Computed values

- Sc3ReC4 in Immm, (101) surface: r2SCAN work function Φ 3.0 eV
- Mg3Cu2 in P4132, (310) surface: r2SCAN work function Φ 3.8 eV
- Fe2Co in #164, (10-13) surface: r2SCAN work function Φ 4.9 eV
- B2 RhAl, (210) surface: r2SCAN work function Φ 4.3 eV
- NiGa2 in #71, (100) surface, ISPIN = 1: r2SCAN work function Φ 4.7 eV
- CsRbPdGe2 in P-1, (10-1) surface: r2SCAN+rVV10 work function Φ 2.2 eV
- BaZrOs3PtAl3 in #59, (001) surface: r2SCAN work function Φ 2.1 eV
- FePt2 in #139, (001) surface: r2SCAN work function Φ 5.1 eV
- TiNbO3 in #148, (0001) surface: r2SCAN work function Φ 3.8 eV
- MgPdSn in #216, (100) surface: r2SCAN work function Φ 4.1 eV
- NiPdSb2 in #164, (01-11) surface, ISPIN = 1: r2SCAN+rVV10 work function Φ 4.7 eV
- ThB2 in P6/mmm, (10-11) surface: r2SCAN work function Φ 3.0 eV
- Ta2Os5GeB2 in P4/mbm, (110) surface: r2SCAN work function Φ 4.6 eV
- BaCu2P4 in #70, (133) surface: r2SCAN work function Φ 3.9 eV
- Zr3Ta2Ga3C in #63, (100) surface: r2SCAN work function Φ 4.4 eV
- TaIrSi in #216, (110) surface: r2SCAN work function Φ 4.4 eV